Task: estimate the r2SCAN meta-GGA result for an O vacancy near the interface of amorphous SiO2 on amorphous InGaZnO4 (model 2) (0.5 Å into the amorphous InGaZnO4 from interface 2, total charge +2, reaction: H in the O vacancy + H on a nearby anion → the vacancy + H2) (remark: one path at one site in one model; an end point may not be fully relaxed; not checked against measurements).
Answer: total-energy change from initial to final state -0.13 eV

Q: What does r2SCAN meta-GGA give for V_O near the interface of HfO$_2$/SiO$_2$ on Si$_{0.75}$Ge$_{0.25}$(001) pseudomorphically strained to Si (2.6 Å into the amorphous SiO2 from interface 1, the upper (001) face of Si0.75Ge0.25 against SiO2, total charge +1, reaction: among the atoms of Si-H-Si, a step that breaks Si-H and forms O-H) (remark: one path at one site in one model; not checked against measurements)?
A: The total-energy change from initial to final state is 1.18 eV.